DFT results

r2SCAN+rVV10 run on Au1 P1 S4 [P-1] finished: pressure coefficient of the highest-frequency mode = 4.8 cm-1/GPa, mode gamma of the highest-energy phonon = 0.07, lowest mode Grüneisen parameter γ_i, excluding modes below 50 cm-1 = -0.6, K_0 = 8.9 GPa
r2SCAN meta-GGA run on SrCu3O4 (strontium copper oxide) [Cmmm] finished: pressure coefficient of the highest-frequency mode = 4.1 cm-1/GPa, mode gamma of the highest-energy phonon = 0.48, lowest mode Grüneisen parameter γ_i, excluding modes below 50 cm-1 = -0.4, K_0 = 70 GPa
r2SCAN meta-GGA run on Hf7ZrO16 (hafnium zirconium oxide) [P1] finished: pressure coefficient of the highest-frequency mode = 3.2 cm-1/GPa, mode gamma of the highest-energy phonon = 0.95, lowest mode Grüneisen parameter γ_i, excluding modes below 50 cm-1 = 0.79, K_0 = 219 GPa
r2SCAN meta-GGA run on LaCr4Al8 [I4/mmm] finished: pressure coefficient of the highest-frequency mode = 5.9 cm-1/GPa, mode gamma of the highest-energy phonon = 1.48, lowest mode Grüneisen parameter γ_i, excluding modes below 50 cm-1 = 1.11, K_0 = 92 GPa